Compound & Space group & System & Method & Remark & Result \\
\hline
amorphous In-Ga mixed oxide with a molar In-to-Ga ratio of 2:1 & - & O atom (bonded to 3 In and 1 Ga; 2.91 Å from the defect) at interstitial H (charge -1; as H on metal; nearest metals Ga at 1.7 Å, In at 1.9 Å, Ga at 3.0 Å, In at 3.2 Å and In at 3.4 Å) & HSE06 on r2SCAN geometries & such values missed their lab check; a learned potential made the glass; the structure isn't a minimum in HSE06; usually not the lowest form at this charge & ¹⁷O C_Q -1.89 MHz \\
clean InN(0001)-2×2 with In adatoms & - & reaction NH2N(CH3)2(g) → NH2* + N(CH3)2* (dissociative adsorption; NH2 goes to the In rest atom and N(CH3)2 to the In adatom) at an adatom and the nearest rest atom (bare In and bare In), 1.30 nm² cell & RPBE//r2SCAN+rVV10 & r2SCAN+rVV10 missed its lab check on barriers; its electronic state is in doubt; the surface has already gained unpaired spins & E$_{a}$ from the adsorbed state 0.71 eV \\
wolfram & Im-3m & silicon impurity atom on the (110) facet, unreconstructed vicinal (5 4 -1) surface, steps along [1-11], terrace width 11.6 Å, one Si per 8.2 Å of step length, Si substituting for a surface-layer W atom in the middle of the terrace & DFT-PBEsol & - & height relative to the unrelaxed terrace 0.00 Å; nearest Si–W separation 2.69 Å \\
SiMe4 adsorbed on bare Cu(100) & - & coverage 0.99 × 10¹⁴ cm⁻², molecular state & r2SCAN+rVV10 & - & shortest bond length between an H atom of the adsorbate and an Cu atom of the surface 2.31 Å; largest change in d(C–H) from the free to the adsorbed molecule 0.010 Å \\
wurtzite-phase Ga$_{0.67}$Sc$_{0.33}$N (0001) layer between two grounded Al-terminated NiAl (001) contacts & - & 8 cation planes thick, ordered alloy with zigzag chains of the rarer cation, CsCl-type NiAl strained to fit the film, abrupt single-domain model, at the interface that the polarization points away from & r2SCAN+rVV10 & not checked against measurements & N$_{contacts}$/A for N(film)–Al(electrode) 10.6 per nm²; shortest N(film)–Al(electrode) distance 1.88 Å; average N(film)–Al(electrode) contact distance 1.93 Å; N$_{contacts}$/A for Ga(film)–Al(electrode) 2.3 per nm²; shortest Ga(film)–Al(electrode) distance 2.88 Å; average Ga(film)–Al(electrode) contact distance 2.88 Å \\
a-HfAl$_{2}$O$_{5}$ & - & one H2 molecule, at one cell's bottleneck, in a ring of 3 Al, 2 Hf and 5 O atoms, centred 1.59 Å from the nearest atom of the undisturbed glass, closest contact H to O 1.93 Å & r2SCAN+rVV10 & a learned potential made the glass; bonds of the glass change; for the intact gas, which may also react with the glass & diffusion jump length λ 3.0 Å; greatest start-to-end displacement of an atom of the glass matrix in the activated hop 0.3 Å; migration energy E$_{m}$ for that individual jump from its shallower side, computed with coarser settings 0.87 eV; ΔE‡ for that one hop from the deeper to the shallower site (coarser settings) 1.12 eV \\
a single In adatom on Al(100) & - & - & RPBE & the same calculation in r2SCAN+rVV10 missed its lab check on barriers & E$_{a}$ for hopping along the fast-diffusion direction 0.233 eV \\
SiO$_{2}$(101) (α-cristobalite, 4.9 single silanols/nm²) & - & band of the bend of OH bonded to Hf (mixed with the torsion of OH bonded to Hf; one mode per cell) at the reacting site after the step O-HfBr3* + H2O → O-HfBr2(OH)* + HBr (earlier: HfBr4 binds at O-H and loses Br as HBr), slab model with a cell area of 1.6 nm² & DFT-PBEsol & not checked against measurements; the product may have lower forms; less sure, as it couples to atoms that were held; rough, from few k-points & IR intensity per cell summed over both in-plane directions 19 km/mol \\
amorphous Ga-Zn mixed oxide with a molar Ga-to-Zn ratio of 5:1 & - & O atom (bonded to 3 Ga at 1.81 to 2.10 Å), sample 3, generated by quenching, no defect introduced & DFT-r2SCAN & such values missed their lab check; a learned potential made the glass & ¹⁷O C_Q 5.11 MHz; electric-field-gradient (EFG) asymmetry η 0.62 \\
ferroelectric o-phase (Pca21) HfO$_{2}$ (111) layer between two grounded Ru (0001) contacts & - & 6 cation planes thick, hcp Ru strained to fit the film, abrupt single-domain model, polarization counted from cubic fluorite, with 1/2 O removed for each outermost cation at its top interface, polarized away from the top interface & r2SCAN+rVV10 & not checked against measurements & through-thickness electric field in the film (positive along P, negative against it) 2.6 MV/cm \\
4H-carborundum & - & Ti-for-Si substitution paired with a Cl-for-C substitution, 4H polytype, charge -1, spin 1, on the quasi-cubic site of C and the quasi-cubic site of Si, about Cs symmetry, nucleus: Cl with 2 Si at 2.22 Å and 1 Ti at 2.37 Å, part of the defect, 2.37 Å from the atom with the most spin & PBEsol on HSE06 geometries & the isotropic part lacks core polarization; in a test radical the isotropic part was over 25% off the all-electron value & ³⁵Cl isotropic hyperfine coupling constant 1.99 MHz; anisotropic ³⁵Cl hyperfine parameter b (A∥ = a + 2b) 0.23 MHz \\
BP (F-43m) with 6.25% of the B atoms replaced by Sn (2.7×10²¹ cm⁻³) & - & neutral dopants on a regular lattice, r2SCAN cell of the dopant-free crystal, SOC off & LAK on r2SCAN geometries & not checked against measurements & rms electron–impurity matrix element times supercell volume at momentum transfer 1.39 Å⁻¹, 0.10 eV from the band edge 99 eV Å³ \\
Sb2Te3 & - & recoiling Te atom, tetradymite structure, bonded to 6 Sb, 140-atom cell at 0 K, at r2SCAN+rVV10's lattice, kicked about 3° off [0001], 48° from pointing at a bonded neighbour, on a line that passes 2.4 Å from the Sb atom 2.1 Å ahead, one trajectory after a recoil of 10.9 eV & r2SCAN molecular dynamics & - & potential energy relative to the perfect crystal at 78.72 fs 5.54 eV; potential energy relative to the perfect crystal at 115.95 fs 6.13 eV; potential energy relative to the perfect crystal at 175.71 fs 8.56 eV; potential energy relative to the perfect crystal at 265.71 fs 8.29 eV; potential energy relative to the perfect crystal at 393.21 fs 7.90 eV \\
Ta4N5 & I4/m & O trapped at a vacancy of Ta, O next to 3 Ta and 1 N, host N displaced off the lattice sites & DFT-r2SCAN & - & lowest of the three local vibrational mode energies of O (host atoms fixed) 37 meV; second-lowest of the three local vibrational mode energies of O (host atoms fixed) 59 meV; highest vibrational mode energy ħω of O (host atoms fixed) 68 meV \\
zinc-blende ZnSe & F-43m & Al on Zn's site, charge +1, no free-carrier scattering, 1e20 defects/cm³ & r2SCAN + T-matrix and Boltzmann transport & this method missed its lab check on dopants that give free carriers; the defect's scattering is probably a little low & κ$_{lat}$(200 K) 24.3 W/m-K; κ$_{lat}$(400 K) 11.7 W/m-K; κ$_{lat}$(600 K) 7.40 W/m-K \\
wurtzite gallium mononitride & P6$_{3}$mc & Si-for-Ga substitution paired with a Cd-for-Ga substitution, charge 0, atom: N with 1 Si at 1.73 Å, 2 Ga at 1.95 to 1.96 Å and 1 Cd at 2.23 Å, 1.7 Å from the defect & DFT-r2SCAN & - & net Bader charge on N in the ground state -1.86 e; change in N Bader charge relative to the perfect crystal -0.25 e \\
hydroxyl-covered wurtzite-type ZnO(0001) bearing 5.6 bridge-bonded OH groups per square nanometer & - & C atom (bonded to 3 H and C; C-C 1.50 Å) of intact adsorbed acetylacetone (enol), areal coverage of 0.92 per square nanometer & r2SCAN+rVV10 & the slab has an unscreened polarization field; at best metastable, as a reacted form is lower; a bond of the surface opens & d_C-H 1.09 Å; height along the surface normal, measured from the adsorbate-free slab's topmost heavy atom 1.7 Å \\
perovskite (KTaO$_{3}$)_8 containing 1 substitutional Nb at Ta positions & - & single-domain R3m phase at 0 K, strain fixed at the stress-free geometry, pseudocubic a ≤ b ≤ c & r2SCAN+rVV10 with PBEsol's Born charges and ε∞ & this method missed its lab check; functionals disagree on whether it's polar; the soft mode is very sensitive to the pseudopotentials; the cell is polar, so this may be a frozen ferroelectric's response & min. principal dielectric constant (static) 234; second-largest principal static dielectric constant 285; static dielectric constant ε$_{s}$ (largest principal component) 285 \\
diffusion of the interstitial F along the (113) twin boundary in C54 TiSi$_{2}$ & - & lattice parameters labelled so that a < b < c & DFT-PBEsol & not checked against measurements; some host atoms leave their sites in the lowest form & segregation energy referenced to the identical defect in bulk TiSi$_{2}$ (negative values favor segregation) -2.31 eV \\
alpha-aluminum(III) oxide & - & Hf-for-Al substitution paired with a F-for-O substitution, charge -1, spin 1/2, about C1 symmetry, nucleus: O with 3 Al at 1.82 to 1.99 Å and 1 Hf at 2.12 Å, 2.12 Å from the atom with the most spin & DFT-HSE06 & - & principal component of A(¹⁷O) with the smallest absolute value -4.26 MHz; intermediate-magnitude principal value of the ¹⁷O hyperfine tensor -5.03 MHz; ¹⁷O HFC principal value A$_{ii}$ (greatest in magnitude) -24.5 MHz; A$_{iso}$^core(¹⁷O) 3.75 MHz \\
Rh$_{4}$La$_{3}$Ge$_{4}$ & Immm & crystal structure from r²SCAN, cell edges a, b, c in order of increasing length & PBEsol + Boltzmann transport with a constant mean free path & the same calculation in r2SCAN missed its lab check; so anisotropic that a polycrystal's value can lie far from the mean & Hall carrier concentration n$_{H}$ at 295 K (from the magnitude of the mean R$_{H}$) 5.23 ×10²² cm⁻³; μ$_{H}$/λ at 295 K (mean free path λ in nm) 0.531 cm² V⁻¹ s⁻¹ \\
hydroxylated monoclinic ZrO2(-111), with 4.5 bridging OH per nm² & - & surface Zr atom (bonded to 6 O, and to S of the adsorbate; 1.6 Å below the adsorbate-free surface's top heavy atom) beside intact adsorbed MeSH, coverage 0.75 per nm² & PBEsol ΔSCF on r2SCAN+rVV10 geometries & its lab check passed, but had no case like this; its calibration, in a metal, may not carry over; at best metastable, as a reacted form is lower; less sure for a transition metal in a compound & E$_{B}$(Zr 3d5/2) (adsorbate-free surface E$_{vac}$ = 0, calibrated to one experimental line) 185.52 eV \\
As diffusion along the Σ11 (113)[1-10] symmetric tilt grain boundary in fcc Rh & - & - & DFT-PBEsol & the same calculation in r2SCAN missed its lab check & migration barrier of the As_Rh–V_Rh complex in the [1-10] direction 1.26 eV; migration barrier of the As_Rh–V_Rh complex in the [33-2] direction 1.68 eV; barrier to arsenic migration by an interstitial or interstitialcy mechanism along [1-10] 2.16 eV; barrier to arsenic migration by an interstitial or interstitialcy mechanism along [33-2] 2.21 eV \\
surface reaction SiH$_{3}$Cl* → SiH$_{2}$Cl* + H* on silicon-terminated NiSi$_{2}$(111) precovered with 1.7 PF$_{3}$/nm² & - & periodic surface cell of 1.15 square nanometres & harmonic transition-state theory on RPBE//rev-vdW-DF2 & an adsorbed state may be short-lived & 300 °C reverse rate constant per site at unit coverages, log10(k/s⁻¹) -0.2 \\
SiH$_{3}$(NiPr$_{2}$) adsorbed on the bare (111) facet of Pd & - & coverage 0.95 × 10¹⁴ cm⁻², molecular state & rev-vdW-DF2 & the same calculation in r2SCAN+rVV10 missed its lab check; at best metastable, as a reacted form is lower in r2SCAN+rVV10 & ΔE$_{ads}$ (negative means binding) -0.85 eV \\
H–Ge(111) (one H on each surface Ge) & - & ordered monolayer of the alkyne C12H5F17 (Ge-H* + R-C≡CH → Ge-CH=CHR*, R = 1H,1H,2H,2H-perfluorodecyl), areal density 3.61 nm⁻², 2-molecule supercell & r2SCAN+rVV10 on rev-vdW-DF2 geometries & this kind of calculation missed its lab check; such changes were mostly too negative & WF shift vs. uncoated substrate (flat-band vacuum-level step) 0.78 eV \\
Cl-terminated Si(100)-(2×1) (one Cl per dimer atom) & - & etch step ClF3(g) → ClF (near the surface, with no covalent bond to it) + F (held as an anion, near the surface but with no covalent bond to it) + F (on the site's own Si), with the surface's Si-Si parted (the first reaction of ClF3 near the Si-Si dimer bond of (*Si)2(*SiCl)SiCl), lateral cell size: 1.18 nm² & HSE06-D3(BJ)//r2SCAN+rVV10 & r2SCAN+rVV10 missed its lab check on barriers; a spin crossing wasn't calculated; another bond may react more easily; the path was followed in a higher electronic state & E$_{a}$ (from the adsorbed state) 0.40 eV; transition-state energy relative to the separated reactants 0.34 eV; activation energy of the reverse reaction 1.06 eV; overall E$_{a}$ (max. rise from any state to a later state) 0.40 eV \\
molybdenum monophosphide & P-6m2 & interstitial Sn & DFT-r2SCAN & not checked against measurements; it pushes an atom of P off its site & heat of solution of Sn from bulk tin 7.63 eV \\
β-gallium sesquioxide & - & Li-for-Ga substitution paired with a Ca-for-Ga substitution, charge -2, spin 1/2, on the Ga site with 4 O at a mean 1.84 Å and the Ga site with 6 O at a mean 2.00 Å, about C1 symmetry, nucleus: Ga with 4 O at 1.78 to 1.89 Å, 3.01 Å from the atom with the most spin & PBEsol on HSE06 geometries & - & atomic spin population (Voronoi partitioning) -0.001 electrons \\
cubic boron nitride & - & N-site vacancy paired with a C-for-N substitution, charge -1, spin 1/2, about Cs symmetry, nucleus: C with 4 B at 1.56 to 1.59 Å, part of the defect, 3.86 Å from the atom with the most spin & DFT-HSE06 & - & A(¹³C) principal value (smallest in magnitude) -2.00 MHz; middle principal component of the carbon-13 HFC tensor (ordered by magnitude) -3.88 MHz; largest-magnitude principal component of the carbon-13 HFC tensor -4.08 MHz; core-polarization contribution to the ¹³C isotropic hyperfine coupling constant -0.02 MHz \\
interstitial H in a non-crystalline In-Sn-Zn mixed oxide (In:Sn:Zn = 1:1:1 by moles of metal) & - & mean over O sites coordinated by 1 In and 3 Zn & DFT-r2SCAN & a learned potential made the glass; not checked against measurements & site energy relative to the O-site mean in charge state +1 -0.21 eV \\
hydroxylated monoclinic HfO$_{2}$(-111), with 2.3 terminal OH and 2.3 bridging OH per nm² & - & reaction O-H* + AlHMe2 → O-AlMe2* + H2 (first ligand exchange), computational cell spanning 1.31 nm^2 & transition-state theory on HSE06-D3(BJ)//r2SCAN+rVV10 & r2SCAN+rVV10 missed its lab check on barriers & log10 of the rate constant (s⁻¹) for reaction from the adsorbed state at 100 °C 1.7; log10 of the rate constant (s⁻¹) for reaction from the adsorbed state at 200 °C 4.3; log10 of the rate constant (s⁻¹) for reaction from the adsorbed state at 300 °C 5.9; log10 of the rate constant (s⁻¹) for reaction from the adsorbed state at 400 °C 7.1 \\